Compound	System	Method	Result
free-standing monolayer 1H-WS2 with a vacancy of one W and three of its S neighbours (cut from the upper face)	in a periodic sheet of 77 atoms	r2SCAN+rVV10	highest filled level relative to the vacuum (upper face) -5.67 eV; lowest empty level relative to the vacuum (upper face) -4.69 eV
Fe adatom on free-standing 1H-WS2 monolayer with a W monovacancy	where it lands, in a periodic sheet of 80 atoms	r2SCAN+rVV10	E_HOMO vs. vacuum level on the side with the atom -5.55 eV; LUMO energy relative to the vacuum level on the atom's side -4.99 eV